Simulation summary

| Crystal | Space group | Method | Remark | Total magnetic moment per atom [μB per atom] |
|---|---|---|---|---|
| Ca3SbAs | R-3, No. 148 | r²SCAN | - | 0.00 |
| PaIr2BeSi | I4mm, No. 107 | r²SCAN | - | 0.11 |
| MgPb2P2 | R-3m, No. 166 | r²SCAN | - | 0.00 |
| LaIrSb2 | P4/nmm, No. 129 | r²SCAN | - | 0.00 |
| YbMgBi2 | P4/nmm, No. 129 | r²SCAN | the magnetic order is undecided | 0.02 |
| tetragonal BaCN2 | - | r2SCAN+rVV10 | - | 0.00 |
| Li2IrPt | P-6m2, No. 187 | r²SCAN | - | 0.00 |
| ordered W0.5Mo0.5Se2 | P-6m2, No. 187 | r²SCAN | - | 0.00 |
| VCuP | Pnma, No. 62 | r²SCAN | - | 0.00 |
| LaRhC2 | Amm2 | r2SCAN+rVV10 | - | 0.00 |
| Bi2NiFeO6 | R3, No. 146 | r2SCAN+U | - | 0.00 |
| ordered GeI0.5Cl3.5 | Cm, No. 8 | rev-vdW-DF2 | - | 0.00 |